When gaseous SiMe3(StBu) (name: (tert-butanethiolato)trimethylsilane) is calculated with binary-encounter-Bethe (BEB) theory on Hartree-Fock orbitals with an ωB97M-V threshold (remark: not checked against measurements), the total electron-impact ionization cross section Q_ion(10 eV) is 0.394 Å², the total electron-impact ionization cross section Q_ion(12 eV) is 1.12 Å², the total electron-impact ionization cross section Q_ion(15 eV) is 3.34 Å², the total electron-impact ionization cross section Q_ion(20 eV) is 9.31 Å², the total electron-impact ionization cross section Q_ion(30 eV) is 17.9 Å² and the total electron-impact ionization cross section Q_ion(50 eV) is 24.8 Å².

When gaseous SeF (name: selenium monofluoride) is calculated with binary-encounter-Bethe (BEB) theory on Hartree-Fock orbitals with an ωB97M-V threshold (remark: not checked against measurements), the total electron-impact ionization cross section Q_ion(10 eV) is 0.00844 Å², the total electron-impact ionization cross section Q_ion(12 eV) is 0.305 Å², the total electron-impact ionization cross section Q_ion(15 eV) is 0.893 Å², the total electron-impact ionization cross section Q_ion(20 eV) is 1.77 Å², the total electron-impact ionization cross section Q_ion(30 eV) is 3.16 Å² and the total electron-impact ionization cross section Q_ion(50 eV) is 4.32 Å².

When gaseous Nb(SH)5 (name: pentakis(sulfanyl)niobium) is calculated with binary-encounter-Bethe (BEB) theory on Hartree-Fock orbitals with an ωB97M-V threshold (remark: not checked against measurements; Hartree-Fock's electronic state may differ from DFT's), the total electron-impact ionization cross section Q_ion(10 eV) is 0.200 Å², the total electron-impact ionization cross section Q_ion(12 eV) is 1.36 Å², the total electron-impact ionization cross section Q_ion(15 eV) is 4.75 Å², the total electron-impact ionization cross section Q_ion(20 eV) is 10.7 Å², the total electron-impact ionization cross section Q_ion(30 eV) is 17.9 Å² and the total electron-impact ionization cross section Q_ion(50 eV) is 22.8 Å².

When gaseous Ni(OH)(acac) (name: (acetylacetonato)(hydroxo)nickel) is calculated with binary-encounter-Bethe (BEB) theory on Hartree-Fock orbitals with an ωB97M-V threshold (remark: not checked against measurements; its ionization threshold is unsure; Hartree-Fock's electronic state may differ from DFT's), the total electron-impact ionization cross section Q_ion(10 eV) is 0.170 Å², the total electron-impact ionization cross section Q_ion(12 eV) is 0.525 Å², the total electron-impact ionization cross section Q_ion(15 eV) is 1.57 Å², the total electron-impact ionization cross section Q_ion(20 eV) is 4.53 Å², the total electron-impact ionization cross section Q_ion(30 eV) is 9.71 Å² and the total electron-impact ionization cross section Q_ion(50 eV) is 14.9 Å².

When gaseous In(CF3)2 (name: bis(trifluoromethyl)indium) is calculated with binary-encounter-Bethe (BEB) theory on Hartree-Fock orbitals with an ωB97M-V threshold (remark: not checked against measurements), the total electron-impact ionization cross section Q_ion(10 eV) is 0.117 Å², the total electron-impact ionization cross section Q_ion(12 eV) is 0.329 Å², the total electron-impact ionization cross section Q_ion(15 eV) is 0.755 Å², the total electron-impact ionization cross section Q_ion(20 eV) is 1.78 Å², the total electron-impact ionization cross section Q_ion(30 eV) is 4.94 Å² and the total electron-impact ionization cross section Q_ion(50 eV) is 9.04 Å².

When gaseous AgCl(PH3) (name: chloro(phosphine)silver) is calculated with binary-encounter-Bethe (BEB) theory on Hartree-Fock orbitals with an ωB97M-V threshold (remark: not checked against measurements; Hartree-Fock's electronic state may differ from DFT's), the total electron-impact ionization cross section Q_ion(10 eV) is 0.196 Å², the total electron-impact ionization cross section Q_ion(12 eV) is 1.11 Å², the total electron-impact ionization cross section Q_ion(15 eV) is 2.66 Å², the total electron-impact ionization cross section Q_ion(20 eV) is 5.51 Å², the total electron-impact ionization cross section Q_ion(30 eV) is 9.37 Å² and the total electron-impact ionization cross section Q_ion(50 eV) is 12.4 Å².

We ran binary-encounter-Bethe (BEB) theory on Hartree-Fock orbitals with an ωB97M-V threshold on gaseous SiH2 (name: silylene) (remark: not checked against measurements) and found that its total electron-impact ionization cross section Q_ion(10 eV) is 0.140 Å², its total electron-impact ionization cross section Q_ion(12 eV) is 0.649 Å², its total electron-impact ionization cross section Q_ion(15 eV) is 1.56 Å², its total electron-impact ionization cross section Q_ion(20 eV) is 2.79 Å², its total electron-impact ionization cross section Q_ion(30 eV) is 4.23 Å² and its total electron-impact ionization cross section Q_ion(50 eV) is 4.89 Å².

When gaseous Ta(NtBu)Br2 (name: dibromo(tert-butylimido)tantalum) is calculated with binary-encounter-Bethe (BEB) theory on Hartree-Fock orbitals with an ωB97M-V threshold (remark: not checked against measurements; Hartree-Fock's electronic state may differ from DFT's), the total electron-impact ionization cross section Q_ion(10 eV) is 0.229 Å², the total electron-impact ionization cross section Q_ion(12 eV) is 0.827 Å², the total electron-impact ionization cross section Q_ion(15 eV) is 3.68 Å², the total electron-impact ionization cross section Q_ion(20 eV) is 9.46 Å², the total electron-impact ionization cross section Q_ion(30 eV) is 17.1 Å² and the total electron-impact ionization cross section Q_ion(50 eV) is 23.0 Å².

We ran binary-encounter-Bethe (BEB) theory on Hartree-Fock orbitals with an ωB97M-V threshold on gaseous SnCl3(NHMe) (name: trichloro(methylamido)tin) (remark: not checked against measurements) and found that its total electron-impact ionization cross section Q_ion(10 eV) is 0.0343 Å², its total electron-impact ionization cross section Q_ion(12 eV) is 0.288 Å², its total electron-impact ionization cross section Q_ion(15 eV) is 1.73 Å², its total electron-impact ionization cross section Q_ion(20 eV) is 5.74 Å², its total electron-impact ionization cross section Q_ion(30 eV) is 11.4 Å² and its total electron-impact ionization cross section Q_ion(50 eV) is 16.0 Å².

We ran binary-encounter-Bethe (BEB) theory on Hartree-Fock orbitals with an ωB97M-V threshold on gaseous Zr(iPr)Cl3 (name: trichloro(isopropyl)zirconium) (remark: not checked against measurements; Hartree-Fock's electronic state may differ from DFT's) and found that its total electron-impact ionization cross section Q_ion(10 eV) is 0.105 Å², its total electron-impact ionization cross section Q_ion(12 eV) is 0.412 Å², its total electron-impact ionization cross section Q_ion(15 eV) is 2.09 Å², its total electron-impact ionization cross section Q_ion(20 eV) is 7.07 Å², its total electron-impact ionization cross section Q_ion(30 eV) is 13.8 Å² and its total electron-impact ionization cross section Q_ion(50 eV) is 19.4 Å².

When gaseous SiH(vinyl) (name: hydrido(vinyl)silicon) is calculated with binary-encounter-Bethe (BEB) theory on Hartree-Fock orbitals with an ωB97M-V threshold (remark: not checked against measurements), the total electron-impact ionization cross section Q_ion(10 eV) is 0.398 Å², the total electron-impact ionization cross section Q_ion(12 eV) is 1.12 Å², the total electron-impact ionization cross section Q_ion(15 eV) is 2.46 Å², the total electron-impact ionization cross section Q_ion(20 eV) is 4.49 Å², the total electron-impact ionization cross section Q_ion(30 eV) is 7.18 Å² and the total electron-impact ionization cross section Q_ion(50 eV) is 8.96 Å².

When gaseous RuH2(CO) (name: carbonyldihydridoruthenium) is calculated with binary-encounter-Bethe (BEB) theory on Hartree-Fock orbitals with an ωB97M-V threshold (remark: not checked against measurements; Hartree-Fock's electronic state may differ from DFT's), the total electron-impact ionization cross section Q_ion(10 eV) is 0.176 Å², the total electron-impact ionization cross section Q_ion(12 eV) is 0.626 Å², the total electron-impact ionization cross section Q_ion(15 eV) is 1.93 Å², the total electron-impact ionization cross section Q_ion(20 eV) is 3.93 Å², the total electron-impact ionization cross section Q_ion(30 eV) is 6.78 Å² and the total electron-impact ionization cross section Q_ion(50 eV) is 9.00 Å².

We ran binary-encounter-Bethe (BEB) theory on Hartree-Fock orbitals with an ωB97M-V threshold on gaseous Sn(SH)3 (name: tris(sulfanyl)tin) (remark: not checked against measurements) and found that its total electron-impact ionization cross section Q_ion(10 eV) is 0.310 Å², its total electron-impact ionization cross section Q_ion(12 eV) is 1.34 Å², its total electron-impact ionization cross section Q_ion(15 eV) is 3.80 Å², its total electron-impact ionization cross section Q_ion(20 eV) is 7.88 Å², its total electron-impact ionization cross section Q_ion(30 eV) is 12.6 Å² and its total electron-impact ionization cross section Q_ion(50 eV) is 15.6 Å².

We ran binary-encounter-Bethe (BEB) theory on Hartree-Fock orbitals with an ωB97M-V threshold on gaseous SeHF (name: fluorohydridoselenium) (remark: not checked against measurements) and found that its total electron-impact ionization cross section Q_ion(10 eV) is 0.0144 Å², its total electron-impact ionization cross section Q_ion(12 eV) is 0.354 Å², its total electron-impact ionization cross section Q_ion(15 eV) is 0.898 Å², its total electron-impact ionization cross section Q_ion(20 eV) is 1.88 Å², its total electron-impact ionization cross section Q_ion(30 eV) is 3.43 Å² and its total electron-impact ionization cross section Q_ion(50 eV) is 4.73 Å².

When gaseous Te(CF3) (name: (trifluoromethyl)tellurium) is calculated with binary-encounter-Bethe (BEB) theory on Hartree-Fock orbitals with an ωB97M-V threshold (remark: not checked against measurements), the total electron-impact ionization cross section Q_ion(10 eV) is 0.123 Å², the total electron-impact ionization cross section Q_ion(12 eV) is 0.670 Å², the total electron-impact ionization cross section Q_ion(15 eV) is 1.63 Å², the total electron-impact ionization cross section Q_ion(20 eV) is 2.96 Å², the total electron-impact ionization cross section Q_ion(30 eV) is 5.38 Å² and the total electron-impact ionization cross section Q_ion(50 eV) is 7.62 Å².

We ran binary-encounter-Bethe (BEB) theory on Hartree-Fock orbitals with an ωB97M-V threshold on gaseous WCl2(OH) (name: dichloro(hydroxo)tungsten) (remark: not checked against measurements; Hartree-Fock's electronic state may differ from DFT's) and found that its total electron-impact ionization cross section Q_ion(10 eV) is 0.147 Å², its total electron-impact ionization cross section Q_ion(12 eV) is 0.440 Å², its total electron-impact ionization cross section Q_ion(15 eV) is 1.60 Å², its total electron-impact ionization cross section Q_ion(20 eV) is 4.55 Å², its total electron-impact ionization cross section Q_ion(30 eV) is 8.45 Å² and its total electron-impact ionization cross section Q_ion(50 eV) is 11.6 Å².